| formula | space group | case | functional | net spin moment [μB per atom] |
|---|---|---|---|---|
| monoclinic CrMg2N4Ta | P2/m, monoclinic | ε = +1.5% along [100], all other strain components zero | r²SCAN | 0.00 |